Computed values

MgGeSe2 in P-3m1 | r²SCAN | electric field gradient V_zz at Mg 0.00 ×10²¹ V/m² | electric field gradient V_zz at Ge 0.044 ×10²¹ V/m² | EFG asymmetry (Ge) 0.00 | size of the Ge NMR quadrupolar coupling C_Q 0.210 MHz | highest nuclear quadrupole resonance frequency of germanium 0.035 MHz | electric field gradient V_zz at Se 1.86 ×10²¹ V/m²
CaInGa in C2/m | r²SCAN | color coordinate L* 82 | CIE a* -2 | CIE b* -1 | CIELAB chroma C* 3